First-principles data

We ran r²SCAN+U on V₃NiO₈ [P1] and found that its bulk modulus is 149 GPa.
When AuSeO₃ [P1̄] is calculated with r²SCAN+rVV10, the bulk modulus is 32 GPa.
When BaCoO2 [P3121] is calculated with r²SCAN+U, the bulk modulus is 91 GPa.
We ran r2SCAN meta-GGA on VTiB₄ [P6/mmm] and found that its bulk modulus is 277 GPa.